Calculated properties

r2SCAN predicts that Tl3LuCd4Zn6Mn2Sc2S18 (space group P2/m) has an elastic shear modulus of 26 GPa and a Young's modulus of 68 GPa.

r2SCAN predicts that LiPdH3 (space group Pm-3m) has an elastic shear modulus of 41 GPa and a Young's modulus of 108 GPa.

r2SCAN gives Ni3S4 (space group Fd-3m) an elastic shear modulus of 51 GPa and a Young's modulus of 132 GPa.

r2SCAN predicts that LiTcO4 (space group F-43m) has an elastic shear modulus of 6 GPa and a Young's modulus of 16 GPa.